Calculated properties

Within HSE, a Zr(Sr) center in hexagonal Pt2SrZn3 (P6/mmm) (1-in-6 replacement) is found to have a substitution energy E_sub of 0.44 eV.
Within r²SCAN, a (101) slab of tetragonal Hf2La2O5Se2 (I4/mmm) (thickness t = 4.0 Å) is found to have an ionization energy of 5.17 eV.
Cl substituting for S (site 2 of 4) in NbWV2S8 (Imm2) (1 in 16) was studied in PET-OMat-S (machine-learned potential) (remark: doubtful: it includes the strain energy of another functional's geometry), where its substitution energy E_sub equals -0.73 eV.
A Hg(Al) center in AlCNb2 MAX phase (P63/mmc) (1-in-8 replacement) was studied in mBEEF, where its D(E) averaged from about 0.4 eV below to about 0.4 eV above E_F equals 0.379 states/eV per atom.
A (010) slab of monoclinic BiCsN (C2/m) (thickness t = 8.1 Å) was studied in vdW-DF3-opt2, where its calculated E_gap equals 0.00 eV.
Sr2Pd6BSi (R-3m) was studied in r²SCAN, where its unit-cell edge length a equals 5.919 Å and its lattice parameter c equals 17.89 Å.
Within GGA-PBEsol, a (110) slab of tetragonal Al4CuNi2Pt (P4mm) (thickness t = 8.2 Å) is found to have a specific surface energy of 1.48 J/m^2.
Within GGA-PBEsol, an Au(Pt)⁰ center in cubic Au7Pt (Fm-3m) (supercell size: 32 atoms) is found to have a D(E) averaged from about 0.4 eV below to about 0.4 eV above E_F of 0.285 states/eV per atom.
A Vac(Sr)⁰ center in orthorhombic Pb3SrTe4 (Cmmm) (supercell size: 32 atoms) was studied in r2SCAN+rVV10 (remark: doubtful: the moment doesn't fit the electron count, so bands are partly filled on this k-mesh), where its total magnetic moment per cell equals 0.681 Bohr magnetons and its largest single-site spin moment (m_max) equals 0.122 Bohr magnetons.
A Cu(Al)⁰ center in monoclinic Al2CuZr (C2/m) (supercell size: 36 atoms) was studied in r²SCAN, where its mean radial displacement of the defect's first coordination shell (positive outward) equals -0.057 Å and its maximum displacement of a host atom from its unrelaxed position equals 0.094 Å.
Within GGA-PBEsol, a Vac(Ru)⁰ center (site 2 of 4) in rhombohedral Al3PtRu4Ti2 (R3m) (supercell size: 30 atoms) is found to have a D(E) averaged from about 0.4 eV below to about 0.4 eV above E_F of 0.402 states/eV per atom.
Within rVV10, Br substituting for Se (site 4 of 4) in Zr3S2Se4 (P3m1) (1 in 16) is found to have a substitution energy E_sub of -0.48 eV.